Simulation summary

With transition-state theory on rev-vdW-DF2//r²SCAN+rVV10 (no better than guessing on published processes), we obtain for the initial uptake of HfCl4 after the inhibitor butanethiol (100 Pa; a full layer wherever it stays) on (100) face of Cu2O with 5.6 bridging OH groups per square nanometer, as a model of natively oxidized copper, against amorphous SiO2 with 4.1 OH groups per square nanometer (10 Pa precursor partial pressure) (remark: this method missed its lab check on sticking probabilities; first steps on ideal surfaces, not a film's selectivity; one patch of a glass that a learned potential made; the slab has a lower form; this approach missed its lab check on selectivity; uptake on oxidised Cu may be too low) a log10 of the uptake rate on oxidised Cu over that on SiO2 at 250 °C of -40.9 and a log10 of the uptake rate on oxidised Cu over that on SiO2 at 350 °C of -34.3.